Calculated properties

PBEsol run on MgCaSe2 in C2/m finished: effective mass of electrons = 0.23 m₀
r²SCAN run on MgAsO3 in R-3 finished: effective mass of electrons = 0.68 m₀
PBEsol run on K2AsBr5 in C2 (remark: doubtful) finished: effective mass of electrons = 0.72 m₀
PBEsol run on Na5H4F in R-3m finished: effective mass of electrons = 0.50 m₀
WC run on GaScY2N4 in Pmmm finished: effective mass of electrons = 0.18 m₀
GLLB-SC run on Zn3PbS4 in P-43m finished: effective mass of electrons = 0.31 m₀
PBEsol run on Sn2AgBr5 in C2/c finished: effective mass of electrons = 0.52 m₀
r²SCAN+rVV10 run on Al3YSi2O10 in Pnn2 finished: effective mass of electrons = 0.45 m₀
PBEsol+D3(BJ) run on CaZnO2 in Pnma finished: effective mass of electrons = 0.34 m₀
LDA run on Si2GeS6 in Fdd2 finished: effective mass of electrons = 0.85 m₀
EV93 run on Mg3K2GeP4 in C222 finished: effective mass of electrons = 0.48 m₀
AM05 run on Pb2Sb2O4IBr in Pm finished: effective mass of electrons = 0.85 m₀
PBEsol run on InLuKCsCl6 in R3 finished: effective mass of electrons = 0.89 m₀
PBEsol run on B2Al2PSb2As in C2 (remark: doubtful: the gap is so narrow that the bands may be inverted) finished: effective mass of electrons = 0.35 m₀
r²SCAN+D3(BJ) run on CdMg3S3Se in Cm finished: effective mass of electrons = 0.24 m₀
HISS run on Ga2CuAgS2Te2 in C2 finished: effective mass of electrons = 0.18 m₀
r²SCAN run on BSi2P in I-42d (remark: doubtful) finished: effective mass of electrons = 0.30 m₀
r²SCAN run on CdInF3 in Pm-3m finished: effective mass of electrons = 0.55 m₀
rMS-RPBEl run on CdBaS2 in R-3m finished: effective mass of electrons = 0.44 m₀
mBEEF run on AlGaB2N4 in R3m finished: effective mass of electrons = 0.42 m₀
r²SCAN+D3(BJ) run on AlMgBF8 in Cm finished: effective mass of electrons = 0.62 m₀
LDA run on Al4HgSb4S in R3m (remark: doubtful: the gap is so narrow that the bands may be inverted) finished: effective mass of electrons = 0.07 m₀
r²SCAN run on AlLaLi2Te4 in P2/m finished: effective mass of electrons = 0.58 m₀
BEEF-vdW run on Zr2SrCa2O7 in I4/mmm finished: effective mass of electrons = 0.57 m₀